Rh deposition on an Rh(111) substrate by thermal ALD with sequential exposures to RhF6 and then N2H4, doses: 10 Pa for 2 s then 100 Pa for 10 s, with 5 s purges by a mean-field microkinetic model on RPBE//rev-vdW-DF2 (worse than guessing on published processes) (remark: this model missed its lab check; saturation is unsure, as dense layers rebuild the surface; etching; that may be false, as this functional puts deposition too far uphill; etching may be this functional's error) => net Rh growth per cycle (400 °C) -1.2 atoms/nm²